Simulation summary

Task: estimate the HSE06 hybrid DFT result for orthorhombic YHfNO2 (space group I212121, No. 24).
Answer: calculated band gap Eg 3.65 eV

Q: What does HISS give for monoclinic Au2CS3 (space group P21/m, No. 11)?
A: The calculated lowest direct bandgap is 1.482 eV.

Q: What does BEEF-vdW give for tetragonal Ti4IrZn3 (space group P4/mmm, No. 123) (on the lattice of Sc4IrZn3)?
A: The average DOS within approximately ±0.2 eV of the Fermi level is 1.087 states/eV per atom.

Q: What does SevenNet-l3i5 (machine-learned potential) give for trigonal HfV2SiC4 (space group P3m1, No. 156) (remark: doubtful: it relaxed to a cell whose proportions differ from the given one's by over 8%)?
A: The lowest zone-centre optic mode frequency (negative when imaginary) is 78.42 cm-1.

Task: estimate the GGA-PBEsol result for orthorhombic TiRhNiCu (space group Pmmm, No. 47) (on the lattice of HfRhNiCu).
Answer: total magnetic moment per atom 0.00 Bohr magnetons per atom

Task: estimate the rev-vdW-DF2 result for trigonal VNbCSn (space group P-3m1, No. 164) (remark: doubtful: it includes the strain energy of another functional's geometry).
Answer: formation energy -0.37 eV atom⁻¹

Q: What does PET-OMAD-S (machine-learned potential) give for Hg4BeSeTe4 (space group R3m)?
A: The lowest zone-centre optic mode frequency (negative when imaginary) is 13.65 cm-1.

Task: estimate the HSE06 hybrid DFT result for orthorhombic PNO (space group I212121, No. 24).
Answer: calculated lowest direct bandgap 7.273 eV

Q: What does optB88-vdW give for orthorhombic Y2ScInN4 (space group Cmmm, No. 65)?
A: The formation energy is -1.67 eV atom⁻¹.

Q: What does r2SCAN meta-GGA give for tetragonal Cr5Al4Si (space group P4/mmm, No. 123) (remark: without LO-TO splitting)?
A: The highest phonon wavenumber at q = 0 (without LO–TO splitting) is 335 cm-1.

Task: estimate the DFT-LDA result for orthorhombic RuPtO4 (space group Cmmm, No. 65).
Answer: calculated band gap Eg 0.00 eV

Task: estimate the r2SCAN meta-GGA result for Au2AgZn (space group Fm-3m) (at 16 GPa).
Answer: lattice parameter a 6.231 Å, ρ 15.57 g/cm3, nearest-neighbor distance averaged over all atoms 2.698 Å and mean bond length between the Au site and its 8 nearest neighbours 2.698 Å